First-principles data

With r²SCAN with independent particles and HSE06's gap, where absorption reaches 1 per μm, we obtain for triclinic SiClF₂ (P-1, No. 2) (gap: HSE06, wavelength: 589, thickness: 500) a threshold energy hν for an absorption coefficient of 1 per micron of 2.89 eV.

With r²SCAN+rVV10 with independent particles and HSE06's gap, where absorption reaches 1 per μm, we obtain for orthorhombic CuBaNaO₃ (Cmcm, No. 63) (gap: HSE06, wavelength: 675, thickness: 500) (remark: by direct transitions alone, 0.06 eV above the indirect gap) a threshold energy hν for an absorption coefficient of 1 per micron of 1.77 eV.

With r²SCAN with independent particles and optB86b-vdW's gap, where absorption reaches 1 per μm, we obtain for monoclinic stannous oxide (P2₁/c, No. 14) a threshold energy hν for an absorption coefficient of 1 per micron of 1.55 eV.

With r²SCAN+rVV10 with independent particles and r²SCAN+rVV10's gap, where absorption reaches 1 per μm, we obtain for orthorhombic cesium germanium tribromide (Pmc2₁, No. 26) a threshold energy hν for an absorption coefficient of 1 per micron of 1.09 eV.

Calculations on orthorhombic cesium dibromochloride (Pnma, No. 62) with r²SCAN+rVV10 with independent particles and HSE06's gap, where absorption reaches 1 per μm (remark: by direct transitions alone, 0.06 eV above the indirect gap) yield a threshold energy hν for an absorption coefficient of 1 per micron of 3.57 eV.

Calculations on orthorhombic NaAs (P2₁2₁2₁, No. 19) with an independent-particle absorption spectrum (r²SCAN, shifted to HSE06's gap) (remark: by direct transitions alone, 0.09 eV above the indirect gap) yield a threshold energy hν for an absorption coefficient of 1 per micron of 1.23 eV.

Calculations on GeTe (Imm2) with r²SCAN with independent particles and optB86b-vdW's gap, where absorption reaches 1 per μm (remark: by direct transitions alone, 0.25 eV above the indirect gap) yield a threshold energy hν for an absorption coefficient of 1 per micron of 0.73 eV.

Calculations on orthorhombic Ti₅MgAs₂O₁₆ (Cmmm, No. 65) with r²SCAN with independent particles and HSE06's gap, where absorption reaches 1 per μm (remark: 0.57 eV above the gap) yield a threshold energy hν for an absorption coefficient of 1 per micron of 3.85 eV.

With r²SCAN with independent particles and HSE06's gap, where absorption reaches 1 per μm, we obtain for monoclinic BaSbS₃ (P2₁/c, No. 14) (remark: by direct transitions alone, 0.08 eV above the indirect gap) a threshold energy hν for an absorption coefficient of 1 per micron of 2.86 eV.

Calculations on defect chalcopyrite cadmium thiogallate (I-4, No. 82) with r²SCAN with independent particles and r²SCAN's gap, where absorption reaches 1 per μm yield a threshold energy hν for an absorption coefficient of 1 per micron of 2.76 eV.

With r²SCAN with independent particles and HSE06's gap, where absorption reaches 1 per μm, we obtain for triclinic Mo₂Hg₂O₇ (P-1, No. 2) (remark: 0.32 eV above the gap) a threshold energy hν for an absorption coefficient of 1 per micron of 3.00 eV.

With r²SCAN+rVV10 with independent particles and HSE06's gap, where absorption reaches 1 per μm, we obtain for hexagonal MoSi₂P₂Te₂ (P-6m2, No. 187) (remark: by direct transitions alone, 0.72 eV above the indirect gap) a threshold energy hν for an absorption coefficient of 1 per micron of 1.55 eV.

Calculations on cubic Rb₂SBr₆ (Fm-3m, No. 225) (gap: HSE06, wavelength: 589, thickness: 500) with r²SCAN+rVV10 with independent particles and HSE06's gap, where absorption reaches 1 per μm (remark: by direct transitions alone, 0.35 eV above the indirect gap) yield a threshold energy hν for an absorption coefficient of 1 per micron of 2.35 eV.

Calculations on orthorhombic CuNa₂As (Cmcm, No. 63) (gap: HSE06, wavelength: 589, thickness: 500) with r²SCAN+rVV10 with independent particles and HSE06's gap, where absorption reaches 1 per μm (remark: by direct transitions alone, 0.34 eV above the indirect gap) yield a threshold energy hν for an absorption coefficient of 1 per micron of 1.62 eV.

Calculations on rhombohedral LiGeBr₃ (R-3, No. 148) (gap: G0W0, wavelength: 589, thickness: 500) with r²SCAN+rVV10 with independent particles and G0W0's gap, where absorption reaches 1 per μm yield a threshold energy hν for an absorption coefficient of 1 per micron of 4.65 eV.

Calculations on gamma-gallium(II) selenide (R3m, No. 160) with r²SCAN+rVV10 with independent particles and HSE06's gap, where absorption reaches 1 per μm yield a threshold energy hν for an absorption coefficient of 1 per micron of 2.10 eV.